DFT results

KNi2In9 (space group P6/mmm), wavelength: 633, thickness: 10 by PBEsol, for the best-conducting or the mean polarisation => lowest plasmon energy for the most conductive or the average polarisation 11.19 eV
Pd2InAl (space group P4/mmm) by r2SCAN, for the best-conducting or the mean polarisation => lowest plasmon energy for the most conductive or the average polarisation 14.59 eV